Calculated properties

- tungsten (W) (space group Im-3m), substitutional rhenium (Re_W): RPBE + defect scattering theory (remark: spin-orbit coupling would change it) residual resistivity increase per at.% of defects, dilute limit 0.477 μΩ cm per at.%
- Mo3Al (space group Pm-3n), off-center N on Al's site: PBEsol + defect scattering theory (remark: not checked against measurements) residual resistivity increase per at.% of defects, dilute limit 27.8 μΩ cm per at.%
- platinum silicide (PtSi) (space group Pnma), substitutional nickel on the silicon site (Ni_Si): LAK + defect scattering theory (remark: not checked against measurements; the crystal distorts easily, so it may depend on the cell) direction-averaged residual resistivity per atomic percent in the dilute limit 15.4 μΩ cm per at.%
- WSi2 (space group I4/mmm), off-center B on W's site: PBEsol + defect scattering theory (remark: not checked against measurements; only the initial slope, as a whole at.% may add far less) direction-averaged residual resistivity per atomic percent in the dilute limit 110 μΩ cm per at.%
- iridium (Ir) (space group Fm-3m), nitrogen at an interstitial site (N_i): r2SCAN + defect scattering theory residual resistivity increase per at.% of defects, dilute limit 3.87 μΩ cm per at.%
- ruthenium aluminide (RuAl) (space group Pm-3m), substitutional gallium on the aluminum site (Ga_Al): r2SCAN + defect scattering theory (remark: not checked against measurements) residual resistivity increase per at.% of defects, dilute limit 0.391 μΩ cm per at.%
- ruthenium monosilicide (RuSi) (space group Pm-3m), substitutional germanium on the ruthenium site (Ge_Ru): PBEsol + defect scattering theory (remark: not checked against measurements) residual resistivity increase per at.% of defects, dilute limit 4.44 μΩ cm per at.%
- copper dialuminide (CuAl2) (space group I4/mcm), off-center substitutional Zr at the Cu site: RPBE + defect scattering theory (remark: not checked against measurements; a host atom left its site as it relaxed; may depend on the cell's size) direction-averaged residual resistivity per atomic percent in the dilute limit 14.2 μΩ cm per at.%
- PtAl2 (space group Fm-3m), off-center N on Pt's site: LAK + defect scattering theory (remark: not checked against measurements) residual resistivity increase per at.% of defects, dilute limit 14.0 μΩ cm per at.%
- zirconium trialuminide (Al3Zr) (space group I4/mmm), substitutional cobalt on the aluminum site (Co_Al), Al on 4d in the ideal crystal, tetragonal D0_23 polymorph: PBEsol + defect scattering theory (remark: not checked against measurements; it's magnetic in only some functionals) direction-averaged residual resistivity per atomic percent in the dilute limit 40.3 μΩ cm per at.%
- Pd2Al3 intermetallic (space group P-3m1), off-center substitutional N at the Pd site: r2SCAN + defect scattering theory (remark: not checked against measurements) direction-averaged residual resistivity per atomic percent in the dilute limit 26.8 μΩ cm per at.%, dilute-limit defect resistivity per at.% for current along a 22.2 μΩ cm per at.%, dilute-limit defect resistivity per at.% for current along c 36.1 μΩ cm per at.%
- vanadium disilicide (VSi2) (space group P6222), substitutional chlorine on the silicon site (Cl_Si): PBEsol + defect scattering theory (remark: not checked against measurements; only the initial slope, as a whole at.% may add far less) direction-averaged residual resistivity per atomic percent in the dilute limit 38.5 μΩ cm per at.%